{"formula": "I/Al(100) with 3.1 I atoms nm⁻² adsorbed on the originally clean surface", "case": "in-plane supercell area: 1.27 nm2", "xc": "r²SCAN+rVV10", "remark": "a rebuilt layer, which a real surface needn't reach", "mean Bader charge before the modification, lifted surface Al bonded to 1 I of the added atoms [e]": 0.00, "mean length before the modification step of the back bonds to aluminum that remain intact, at a lifted surface aluminum atom bonded to 1 of the added iodine atoms [Å]": 2.821, "average length of the intact Al–Al back bonds after surface modification, for a lifted surface Al bonded to 1 added I [Å]": 2.656}
{"formula": "O/Pd(111) with 11.4 O atoms nm⁻² adsorbed on the originally clean surface", "case": "in-plane supercell area: 0.79 nm2", "xc": "r²SCAN+rVV10", "remark": "a rebuilt layer, which a real surface needn't reach; its electronic state is in doubt; r2SCAN+rVV10's magnetism here may be an artefact", "average Bader charge, before surface modification, on surface Pd atoms that receive 1 added O [e]": 0.00, "Q_Bader (mean, after modification) of surface Pd bonded to 1 added O [e]": 0.23, "initial mean bond distance to back-bonded Pd neighbors, intact bonds, for surface Pd that takes up 1 added O [Å]": 2.751, "d_bb(Pd–Pd), mean over intact back bonds, after modification, surface Pd bonded to 1 added O [Å]": 2.748}
{"formula": "initially bare ZrN(100), after adsorbing 9.5 I per nm²", "case": "0.84 nm² cell", "xc": "r²SCAN+rVV10", "average Bader charge, before surface modification, on surface Zr atoms that receive 1 added I [e]": 1.99, "Q_Bader (mean, after modification) of surface Zr bonded to 1 added I [e]": 2.16, "initial mean bond distance to back-bonded N neighbors, intact bonds, for surface Zr that takes up 1 added I [Å]": 2.268, "final mean length of surviving Zr–N back bonds at surface Zr coordinated by 1 added I [Å]": 2.266}
{"formula": "F/Ru(10-10) with 13.1 F atoms nm⁻² adsorbed on the originally clean surface", "case": "in-plane supercell area: 0.92 nm2", "xc": "r²SCAN+rVV10", "remark": "r2SCAN+rVV10's magnetism here may be an artefact", "average Bader charge, before surface modification, on surface Ru atoms that receive 1 added F [e]": -0.03, "Q_Bader (mean, after modification) of surface Ru bonded to 1 added F [e]": 0.28, "initial mean bond distance to back-bonded Ru neighbors, intact bonds, for surface Ru that takes up 1 added F [Å]": 2.642, "d_bb(Ru–Ru), mean over intact back bonds, after modification, surface Ru bonded to 1 added F [Å]": 2.645}
{"formula": "Si(111), with one F on each top Si atom, after adsorbing 3.5 F per nm²", "case": "1.15 nm² cell", "xc": "r²SCAN+rVV10", "remark": "a rebuilt layer, which a real surface needn't reach", "mean Bader charge before the modification, lifted surface Si bonded to 1 F of the added atoms [e]": 0.88, "average Bader charge after modification on lifted surface Si bonded to 1 added F [e]": 2.44}
{"formula": "AlN(0001) at 3 F per 4 top-layer Al, in which 3.0 N atoms per nm² have each been replaced by 3 F", "case": "in-plane supercell area: 1.00 nm2", "xc": "r²SCAN+rVV10", "remark": "a rebuilt layer, which a real surface needn't reach; the polar slab has an unscreened field", "mean Bader charge before the modification, lifted surface Al bonded to 3 F of the added atoms [e]": 2.53, "average Bader charge after modification on lifted surface Al bonded to 3 added F [e]": 2.64, "mean length of the intact back bonds to F before the modification (lifted surface Al bonded to 3 F of the added atoms) [Å]": 1.837, "mean length of the intact back bonds to F after the modification (lifted surface Al bonded to 3 F of the added atoms) [Å]": 1.859}
{"formula": "GaN(10-10) carrying 6.1 × 10¹⁴ HF cm⁻² on a termination of one NH2 per top Ga and one H per top N", "case": "in-plane supercell area: 0.99 nm2", "xc": "r²SCAN+rVV10", "average Bader charge, before surface modification, on surface N atoms that receive 1 added H [e]": -1.31, "Q_Bader (mean, after modification) of surface N bonded to 1 added H [e]": -1.24}
{"formula": "tetragonal SrTiO3(001) with a TiO2 top layer, originally bare, after O-to-Cl substitution of 2.5 O per nm² at 2 Cl per replaced O", "case": "in-plane supercell area: 1.21 nm2", "xc": "r²SCAN+rVV10", "average Bader charge, before surface modification, on surface Ti atoms that receive 1 added Cl [e]": 2.29, "Q_Bader (mean, after modification) of surface Ti bonded to 1 added Cl [e]": 2.26, "initial mean bond distance to back-bonded O neighbors, intact bonds, for surface Ti that takes up 1 added Cl [Å]": 1.920, "final mean length of surviving Ti–O back bonds at surface Ti coordinated by 1 added Cl [Å]": 1.941}
{"formula": "Ge(100)-(2×1), with one H on each dimer atom, after adsorbing 1.6 HCl per nm²", "case": "1.28 nm² cell", "xc": "r²SCAN+rVV10", "remark": "a rebuilt layer, which a real surface needn't reach", "average Bader charge, before surface modification, on surface Ge atoms that receive 1 added Cl [e]": 0.31, "Q_Bader (mean, after modification) of surface Ge bonded to 1 added Cl [e]": 0.47, "initial mean bond distance to back-bonded Ge neighbors, intact bonds, for surface Ge that takes up 1 added Cl [Å]": 2.463, "d_bb(Ge–Ge), mean over intact back bonds, after modification, surface Ge bonded to 1 added Cl [Å]": 2.476}
{"formula": "originally adsorbate-free bixbyite Y2O3(111) following oxygen-to-bromine exchange (6.2 O removed per nm², 2 Br added per O removed)", "case": "in-plane supercell area: 1.94 nm2", "xc": "r²SCAN+rVV10", "remark": "a rebuilt layer, which a real surface needn't reach", "average Bader charge, before surface modification, on surface Y atoms that receive 3 added Br [e]": 2.18, "Q_Bader (mean, after modification) of surface Y bonded to 3 added Br [e]": 2.15, "initial mean bond distance to back-bonded O neighbors, intact bonds, for surface Y that takes up 3 added Br [Å]": 2.247, "final mean length of surviving Y–O back bonds at surface Y coordinated by 3 added Br [Å]": 2.248}
{"formula": "initially bare 4H-SiC(11-20) after adsorption of 22.4 H per nm²", "case": "in-plane supercell area: 1.07 nm2", "xc": "r²SCAN+rVV10", "remark": "a rebuilt layer, which a real surface needn't reach", "mean Bader charge before the modification, lifted surface Si bonded to 3 H of the added atoms [e]": 2.74, "average Bader charge after modification on lifted surface Si bonded to 3 added H [e]": 2.80, "average length of the intact Si–C back bonds before surface modification (lifted surface Si bonded to 3 added H) [Å]": 1.775, "average length of the intact Si–C back bonds after surface modification (lifted surface Si bonded to 3 added H) [Å]": 1.886}
{"formula": "pristine hexagonal-phase La2O3(0001) slab after HF adsorption at 3.3 per nm²", "case": "in-plane supercell area: 1.20 nm2", "xc": "r²SCAN+rVV10", "remark": "a rebuilt layer, which a real surface needn't reach", "average Bader charge, before surface modification, on surface La atoms that receive 1 added F [e]": 2.08, "Q_Bader (mean, after modification) of surface La bonded to 1 added F [e]": 2.12, "initial mean bond distance to back-bonded O neighbors, intact bonds, for surface La that takes up 1 added F [Å]": 2.490, "final mean length of surviving La–O back bonds at surface La coordinated by 1 added F [Å]": 2.431}
{"formula": "initially bare Au(111), after adsorbing 1.1 Cl per nm²", "case": "0.87 nm² cell", "xc": "r²SCAN+rVV10", "average Bader charge, before surface modification, on surface Au atoms that receive 1 added Cl [e]": -0.04, "Q_Bader (mean, after modification) of surface Au bonded to 1 added Cl [e]": 0.08, "initial mean bond distance to back-bonded Au neighbors, intact bonds, for surface Au that takes up 1 added Cl [Å]": 2.907, "d_bb(Au–Au), mean over intact back bonds, after modification, surface Au bonded to 1 added Cl [Å]": 2.948}
{"formula": "initially clean m-ZrO2(001) with 8.4 HCl/nm² adsorbed (rearranged structure)", "case": "in-plane supercell area: 1.07 nm2", "xc": "r²SCAN+rVV10", "remark": "a rebuilt layer, which a real surface needn't reach", "average Bader charge, before surface modification, on surface Zr atoms that receive 2 added Cl [e]": 2.60, "Q_Bader (mean, after modification) of surface Zr bonded to 2 added Cl [e]": 2.65, "initial mean bond distance to back-bonded O neighbors, intact bonds, for surface Zr that takes up 2 added Cl [Å]": 2.102, "final mean length of surviving Zr–O back bonds at surface Zr coordinated by 2 added Cl [Å]": 2.134}
{"formula": "initially bare m-WO3(001) after adsorption of 2.8 HBr/nm²", "case": "in-plane supercell area: 1.08 nm2", "xc": "r²SCAN+rVV10", "average Bader charge, before surface modification, on surface O atoms that receive 1 added H [e]": -0.80, "Q_Bader (mean, after modification) of surface O bonded to 1 added H [e]": -1.08}
{"formula": "F adsorbed on clean GaAs(110), coverage 17.7 nm⁻²", "case": "in-plane supercell area: 1.35 nm2", "xc": "r²SCAN+rVV10", "remark": "a rebuilt layer, which a real surface needn't reach", "average Bader charge, before surface modification, on surface As atoms that receive 1 added F [e]": -0.63, "Q_Bader (mean, after modification) of surface As bonded to 1 added F [e]": 0.83}